| compound | space group | case | method | remark | top zone-centre optical mode [cm⁻¹] | observed |
|---|---|---|---|---|---|---|
| rhombohedral SbI3 | R-3 | - | PBE+D3(BJ) | without LO-TO splitting | 165 | highest zone-centre phonon 177 cm⁻¹ (powder, Au mode, dispersed in Nujol, infrared absorption) |
| tetragonal bismuth oxybromide | - | - | optB88-vdW | without LO-TO splitting | 410 | - |
| HfAu2 | I4/mmm | at 2 GPa | MACE-MPA-0 (machine-learned potential) | without LO-TO splitting | 152 | - |
| Sr2GaVO6 | Fm-3m | - | PBEsol | without LO-TO splitting | 806 | - |
| Zn2SSe | P-4m2 | +1.5% (100) biaxial strain | PBEsol | without LO-TO splitting | 278 | - |
| C11b Hf2Cu | - | - | SevenNet-l3i5 (machine-learned potential) | without LO-TO splitting | 154 | - |
| Na5LiS6 | Amm2 | at a pressure of 2 GPa | r²SCAN | without LO-TO splitting | 483 | - |
| Sc2RuBiO6 | R3 | - | SevenNet-0 (machine-learned potential) | without LO-TO splitting | 546 | - |
| ThCN | C2/m | +2% biaxial strain in the (100) plane, other dimensions held | PBEsol | without LO-TO splitting | 1827 | - |
| CdHgI4 | P-4m2 | - | MACE-MPA-0+D3(BJ) (machine-learned potential) | without LO-TO splitting | 158 | - |
| MoSi2-type Cr2Al | - | - | PBEsol | without LO-TO splitting | 395 | - |
| zirconium nitride (ZrN) | P63/mmc | -4.5% (0001) biaxial strain | PET-OMat-S (machine-learned potential) | without LO-TO splitting | 647 | - |
| Pb4S3Se | Cmmm | -1.5% (001) biaxial strain | PBE | without LO-TO splitting | 213 | - |
| Ca2ZnH6 | I4/mmm | - | PBEsol | without LO-TO splitting | 1409 | - |
| GeSi2 | P-3m1 | +1% (0001) biaxial strain | LDA | without LO-TO splitting | 497 | - |
| Fe7Co3Pd3Ni | P4mm | - | MACE-MPA-0 (machine-learned potential) | without LO-TO splitting | 250 | - |